Simulation summary

compound	space group	case	method	remark	result
Si2N2O	Cmc21	C on N's site next to N on O's site, charge +2	DFT (r2SCAN)	such values missed their lab check; the frozen core may make Si's shifts 10 to 20% too large	Si 2p XPS binding energy shift from the pristine host (initial-state approximation, one atom 1.7 Å away from the defect center) 1.45 eV; initial-state Si 2p core-level binding-energy shift relative to the perfect crystal (single atom 2.4 Å from the defect center, lower value of the 2 inequivalent sites at that distance) 1.44 eV; initial-state Si 2p core-level shift (CLS, binding-energy scale) from pristine bulk for one atom in the shell 2.4 Å from the defect center, higher in value of the shell's 2 site classes 1.52 eV; Si 2p XPS binding energy shift from the pristine host (initial-state approximation, one atom 3.4 Å away from the defect center) 2.42 eV; Si 2p XPS binding energy shift from the pristine host (initial-state approximation, one atom 3.6 Å away from the defect center) 1.09 eV; Si 2p XPS binding energy shift from the pristine host (initial-state approximation, one atom 3.8 Å away from the defect center) 1.48 eV
4H-SiC	P63mc	Ga on Si's site next to interstitial O, 4H polytype, charge +1, on the Si site with 4 C at 1.88 to 1.89 Å and the C site with 4 Si at 1.88 to 1.90 Å	DFT (r2SCAN)	such values missed their lab check	initial-state Si 2p core-level shift (CLS, binding-energy scale) from pristine bulk for one atom in the shell 2.9 Å from the defect center, higher in value of the shell's 2 site classes 0.44 eV; Si 2p XPS binding energy shift from the pristine host (initial-state approximation, one atom 3.0 Å away from the defect center) 0.45 eV; initial-state contribution to the C 1s XPS binding-energy shift from the pristine crystal, averaged over 2 atoms 3.3 Å from the defect centre 0.62 eV; initial-state contribution to the Si 2p XPS binding-energy shift from the pristine crystal, averaged over 2 atoms 3.6 Å from the defect centre 0.20 eV; initial-state contribution to the C 1s XPS binding-energy shift from the pristine crystal, averaged over 2 atoms 3.7 Å from the defect centre 0.53 eV; Si 2p XPS binding energy shift from the pristine host (initial-state approximation, one atom 3.9 Å away from the defect center) 0.40 eV